Simulation summary

When MgSb2S4 (Pnma) is calculated with HSE06, the calculated least direct gap is 1.97 eV and the calculated band gap with spin-orbit coupling is 1.93 eV. We ran HSE06 on La4Mn3O12 (Cmce) and found that its calculated least direct gap is 1.63 eV.